DFT results

According to r2SCAN molecular dynamics, the recoil ejection of HfF5 from the surface of rearranged form of amorphous HfO2 with F, then modified (added HF: 1.7 per nm²) (kick along the outward normal to the group HfF5 as a whole with ligands that it shared with its neighbours, which has 1 Hf-O and 4 F-Hf bonds to the surface and whose Hf lies 1.84 Å below the highest atom, 1.19 nm² cell at 0 K, one trajectory after a recoil of 10.25 eV, the departing fragment being the kicked atoms with any ligands that hung on them, less any that have broken away) (remark: may be off, as the trajectory didn't conserve energy well; a learned potential made the glass) has a force pulling the departing fragment back (at 221.8 fs) of 1.10 eV/Å, a force pulling the departing fragment back (at 283.3 fs) of 0.31 eV/Å and a force pulling the departing fragment back (at 355.3 fs) of 0.26 eV/Å.

At the r2SCAN molecular dynamics level, the recoil ejection of GaCl from the surface of GaN(0001), with three Cl for every four top Ga atoms (kick along the outward normal to the group GaCl as a whole with ligands that it shared with its neighbours, which has 3 Ga-N, 1 Ga-Cl and 1 Cl-Ga bonds to the surface and whose Ga lies 2.12 Å below the highest atom, 1.05 nm² cell at 0 K, one trajectory after a recoil of 8.724 eV, the departing fragment being the kicked atoms with any ligands that hung on them, less any that have broken away) (remark: may be off, as the trajectory didn't conserve energy well) shows a force pulling the departing fragment back (at 14.48 fs) of 4.57 eV/Å, a force pulling the departing fragment back (at 30.21 fs) of 5.06 eV/Å, a force pulling the departing fragment back (at 49.86 fs) of 2.82 eV/Å, a force pulling the departing fragment back (at 75.12 fs) of 1.54 eV/Å, a force pulling the departing fragment back (at 106 fs) of 1.03 eV/Å and a force pulling the departing fragment back (at 148.1 fs) of 0.38 eV/Å.

According to r2SCAN molecular dynamics, the recoil ejection of SiF from the surface of (100)-oriented Si slab with a 2×1 reconstruction and every dimer atom singly terminated by F (kick 50° from the outward normal at a random open azimuth to the group SiF as a whole, which has 3 Si-Si bonds to the surface and whose Si lies 1.51 Å below the highest atom, 1.18 nm² cell at 0 K, one trajectory after a recoil of 7.925 eV, the departing fragment being the kicked atoms with any ligands that hung on them, less any that have broken away) (remark: may be off, as the trajectory didn't conserve energy well) has a force pulling the departing fragment back (at 226.94 fs) of 1.74 eV/Å and a force pulling the departing fragment back (at 282.51 fs) of -3.00 eV/Å.

At the r2SCAN molecular dynamics level, the recoil ejection of MoO from the surface of Mo(110), with half a layer of O in threefold hollows (2×1), then modified (added F: 7.2 per nm²) (kick along the outward normal to the group MoO as a whole with ligands that it shared with its neighbours, which has 10 Mo-Mo, 1 Mo-F, 1 Mo-O and 2 O-Mo bonds to the surface and whose Mo lies 1.42 Å below the highest atom, 1.12 nm² cell at 0 K, one trajectory after a recoil of 15.35 eV, the departing fragment being the kicked atoms with any ligands that hung on them, less any that have broken away) shows a force pulling the departing fragment back (at 106.93 fs) of 3.40 eV/Å, a force pulling the departing fragment back (at 135.6 fs) of -0.23 eV/Å, a force pulling the departing fragment back (at 167.26 fs) of 0.17 eV/Å and a force pulling the departing fragment back (at 206.31 fs) of -0.83 eV/Å.